Task: estimate the r2SCAN+rVV10//rev-vdW-DF2 result for the decomposition of adsorbed BH2N(C(CH3)(NCH3))(CH3) to adsorbed BHN(C(CH3)(NCH3))(CH3) and adsorbed H over Ru(10-11) (remark: the same calculation in rev-vdW-DF2 missed its lab check).
Answer: transition-state energy relative to the gas-phase reactant -4.16 eV

Task: estimate the optB88-vdW//rev-vdW-DF2 result for (CH3)2NNH2(a) → N(CH3)2(a) + NH2(a) on Mo(110) precovered with 1.8 × 10¹⁴ CH2CHCHCH2/cm² (surface cell area 1.12 nm²) (remark: the same calculation in rev-vdW-DF2 missed its lab check on clean surfaces' barriers; the layer has a lower arrangement that the search missed; any barrier to entering the layer is left out).
Answer: transition-state energy relative to the gas-phase reactant -1.33 eV

Q: What does optB88-vdW//rev-vdW-DF2 give for the reaction Ir(C2H4)2(acac)* → Ir(C2H4)(acac)* + C2H4* on Ir(211) precovered with 2.2 B per nm² (1.82 nm² cell, acac: acetylacetonate) (remark: the same calculation in rev-vdW-DF2 missed its lab check on clean surfaces' barriers; DFT didn't follow the whole path)?
A: The transition-state energy relative to the gas-phase reactant is -2.88 eV.

Task: estimate the r2SCAN+rVV10//rev-vdW-DF2 result for the reaction SiH3N(CH3)2* → SiH2N(CH3)2* + H* on Si-terminated C54-TiSi2(111) precovered with 4.4 CH3CH(CH3)O per nm² (1.36 nm² cell) (remark: the same calculation in rev-vdW-DF2 missed its lab check on clean surfaces' barriers; the layer has a lower arrangement that the search missed; the surface itself rearranges; counts from the reactant's rearranged layer; the top may be too high, as its layer is in a higher form than the reactant's; the search may have missed a lower arrangement of the layer).
Answer: transition-state energy relative to the gas-phase reactant 1.34 eV

Task: estimate the r2SCAN+rVV10//rev-vdW-DF2 result for SiHCl3* → SiHCl2* + Cl* on Ni/Si-terminated NiSi(111) with 8.6 preadsorbed CO per nm² (surface cell area 1.16 nm²) (remark: the same calculation in rev-vdW-DF2 missed its lab check on clean surfaces' barriers; the barrier may be too high, as the path starts above the reactants' lowest state; the surface itself rearranges; the layer rearranges into a higher form than its reference, and a lower one may exist; further bonds break past the saddle).
Answer: transition-state energy relative to the gas-phase reactant 2.26 eV and ΔE_TS relative to the clean surface (gas-phase reference for both) 1.98 eV

Task: estimate the RPBE//rev-vdW-DF2 result for the reaction Rh(hfac)(CO)2* → Rh(hfac)(CO)* + CO* on Rh(111) precovered with 4.5 C2H5 per nm² (1.57 nm² cell, hfac: hexafluoroacetylacetonate).
Answer: transition-state energy relative to the gas-phase reactant 1.11 eV and ΔE_TS relative to the clean surface (gas-phase reference for both) 1.25 eV

Task: estimate the optB88-vdW//rev-vdW-DF2 result for WOF4* → WF4* + O* on I-precovered, Si-terminated tetragonal WSi2(112) (5.6 I/nm²) (surface cell area 1.24 nm²) (remark: the same calculation in rev-vdW-DF2 missed its lab check on clean surfaces' barriers; the layer has a lower arrangement that the search missed; the surface itself rearranges; the layer rearranges into a higher form than its reference, and a lower one may exist; may include a further rebuilding of the surface; DFT didn't follow the whole path).
Answer: transition-state energy relative to the gas-phase reactant 1.94 eV